First-principles data

P₂SrZn₂ (P3̄m1) / DFT-HSE06 / electronic dielectric constant 8.91 / n 2.99 / birefringence 0.060 / reflectance R (hν < Eg) 0.248 / αe 17.7 Å³ per formula unit
F₂NaO₂V (P2₁) / DFT-r2SCAN / electronic dielectric constant 3.19 / lattice contribution to the static dielectric constant 8.79 / n 1.79 / birefringence 0.524 / reflectance R (hν < Eg) 0.079 / αe 7.64 Å³ per formula unit
F₄MnSr (I4₁/a) / DFT-HSE06 / electronic dielectric constant 2.18 / n 1.48 / birefringence 0.003 / reflectance R (hν < Eg) 0.037 / αe 5.93 Å³ per formula unit
scheelite lutetium orthoniobate / DFT-r2SCAN / electronic dielectric constant 4.59 / lattice contribution to the static dielectric constant 15.8 / n 2.14 / birefringence 0.078 / reflectance R (hν < Eg) 0.132 / αe 9.27 Å³ per formula unit
B₄BaO₁₂V₃ (P1) / DFT-HSE06 / electronic dielectric constant 4.21 / n 2.05 / birefringence 0.131 / reflectance R (hν < Eg) 0.119 / αe 25.9 Å³ per formula unit
Al₃CaLaO₇ (P2₁) / DFT-HSE06 / electronic dielectric constant 3.01 / n 1.73 / birefringence 0.010 / reflectance R (hν < Eg) 0.072 / αe 15.0 Å³ per formula unit
I₆K₂O₁₈Zr (R3̄) / DFT-HSE06 / electronic dielectric constant 3.59 / n 1.90 / birefringence 0.012 / reflectance R (hν < Eg) 0.096 / αe 48.1 Å³ per formula unit
GeKLaS₄ (P2₁) / DFT-HSE06 / electronic dielectric constant 4.37 / n 2.09 / birefringence 0.249 / reflectance R (hν < Eg) 0.125 / αe 23.2 Å³ per formula unit